First-principles data

VZnCd2In3 in C2/m
functional: PBEsol
average In-site bond length (10 nearest neighbors): 2.936 Å